Simulation summary

rhombohedral Ni6W7 [R-3m]
functional: MEAM (force field)
remark: without LO-TO splitting
highest-frequency Γ mode without LO–TO splitting: 1263 cm-1

trigonal Pt2Sc3 [P-3m1]
functional: SevenNet-l3i5 (machine-learned potential)
remark: without LO-TO splitting
highest-frequency Γ mode without LO–TO splitting: 222 cm-1

Rh2NiGe [Fm-3m]
functional: DFT-PBEsol
remark: without LO-TO splitting
highest-frequency Γ mode without LO–TO splitting: 231 cm-1

rhombohedral Pb3MgS4 [R-3m]
functional: PET-OMAD-S (machine-learned potential)
remark: without LO-TO splitting
highest-frequency Γ mode without LO–TO splitting: 278 cm-1

hexagonal NiPtCo4 [P6/mmm]
functional: EAM (force field)
remark: without LO-TO splitting
highest-frequency Γ mode without LO–TO splitting: 316 cm-1

hexagonal Zn6AuPd2 [P-62m]
functional: PET-OMAD-S (machine-learned potential)
remark: without LO-TO splitting
highest-frequency Γ mode without LO–TO splitting: 205 cm-1

tetragonal AlCu2Zr5 [I4/mmm]
functional: PET-MAD-S 1.6 (machine-learned potential)
remark: without LO-TO splitting
highest-frequency Γ mode without LO–TO splitting: 250 cm-1

rhombohedral ordered InTe0.5S0.5 [R3m]
functional: rVV10
remark: without LO-TO splitting
highest-frequency Γ mode without LO–TO splitting: 219 cm-1

orthorhombic SnInZr [Cmcm]
functional: DFT-PBEsol
remark: without LO-TO splitting
highest-frequency Γ mode without LO–TO splitting: 212 cm-1

orthorhombic Mo8TaTi3 [Immm]
functional: DFT-PBEsol
remark: without LO-TO splitting
highest-frequency Γ mode without LO–TO splitting: 266 cm-1

tetragonal BiSrSe2F [P4/nmm]
functional: rVV10
remark: without LO-TO splitting
highest-frequency Γ mode without LO–TO splitting: 299 cm-1

rhombohedral RbCsO [R3m]
functional: DFT (r2SCAN)
remark: doubtful: it relaxed to a cell whose proportions differ from the given one's by over 8%; without LO-TO splitting
highest-frequency Γ mode without LO–TO splitting: 257 cm-1

orthorhombic BiCaO2I [Cmcm]
functional: DFT-PBEsol
remark: without LO-TO splitting
highest-frequency Γ mode without LO–TO splitting: 530 cm-1

Y2RhZn6 [P-3m1]
functional: SevenNet-0 (machine-learned potential)
remark: without LO-TO splitting
highest-frequency Γ mode without LO–TO splitting: 201 cm-1

trigonal SnAg6Sr2 [P-3m1]
functional: DFT-PBEsol
remark: without LO-TO splitting
highest-frequency Γ mode without LO–TO splitting: 160 cm-1

cubic Ni4PdS8 [F-43m]
functional: PET-OMat-S (machine-learned potential)
remark: without LO-TO splitting
highest-frequency Γ mode without LO–TO splitting: 408 cm-1

monoclinic Zr6C5O [C2/m]
functional: DFT-PBEsol
remark: without LO-TO splitting
highest-frequency Γ mode without LO–TO splitting: 652 cm-1

tetragonal AuPd3Fe2 [P4/mmm]
functional: EAM (force field)
remark: without LO-TO splitting
highest-frequency Γ mode without LO–TO splitting: 237 cm-1

tetragonal NbTiO4 [I41md]
functional: SevenNet-l3i5 (machine-learned potential)
remark: without LO-TO splitting
highest-frequency Γ mode without LO–TO splitting: 580 cm-1

Ca2AuO2Br [R-3m]
functional: MACE-MPA-0 (machine-learned potential)
remark: without LO-TO splitting
highest-frequency Γ mode without LO–TO splitting: 495 cm-1

Ba2CdZnO2S2 [P3m1]
functional: DFT-PBEsol
remark: without LO-TO splitting
highest-frequency Γ mode without LO–TO splitting: 574 cm-1

monoclinic Zn2Ba3P4 [C2/m]
functional: SevenNet-l3i5 (machine-learned potential)
remark: without LO-TO splitting
highest-frequency Γ mode without LO–TO splitting: 324 cm-1

rhombohedral ordered Mg0.5Cd0.5Se0.5Te0.5 [R3m]
functional: PET-MAD-S 1.6 (machine-learned potential)
remark: without LO-TO splitting
highest-frequency Γ mode without LO–TO splitting: 260 cm-1

tetragonal Au8Co [I4/mmm]
functional: PET-OMat-S (machine-learned potential)
remark: not the ground state; without LO-TO splitting
highest-frequency Γ mode without LO–TO splitting: 137 cm-1

rhombohedral Sn3S4Se2 [R3]
functional: MACE-MPA-0+D3(BJ) (machine-learned potential)
remark: without LO-TO splitting
highest-frequency Γ mode without LO–TO splitting: 308 cm-1

trigonal ordered CaCu2Si0.5Ge0.5 [P-3m1]
functional: PET-OMAD-S (machine-learned potential)
remark: without LO-TO splitting
highest-frequency Γ mode without LO–TO splitting: 330 cm-1

Ti7Ni3 [P63mc]
functional: SevenNet-l3i5 (machine-learned potential)
remark: without LO-TO splitting
highest-frequency Γ mode without LO–TO splitting: 263 cm-1

tetragonal GaRh2CaSi [I4mm]
functional: SevenNet-l3i5 (machine-learned potential)
remark: without LO-TO splitting
highest-frequency Γ mode without LO–TO splitting: 351 cm-1

tetragonal Al4CuNiRu2 [I4mm]
functional: SevenNet-0 (machine-learned potential)
remark: without LO-TO splitting
highest-frequency Γ mode without LO–TO splitting: 333 cm-1

monoclinic W2O3I4 [C2/m]
functional: rVV10
remark: without LO-TO splitting
highest-frequency Γ mode without LO–TO splitting: 825 cm-1

monoclinic Ga4Ni2Ca3 [C2/m]
functional: DFT-PBEsol
remark: without LO-TO splitting
highest-frequency Γ mode without LO–TO splitting: 248 cm-1

tetragonal AlHfC2 [P4/mmm]
functional: PET-OMat-S (machine-learned potential)
remark: without LO-TO splitting
highest-frequency Γ mode without LO–TO splitting: 688 cm-1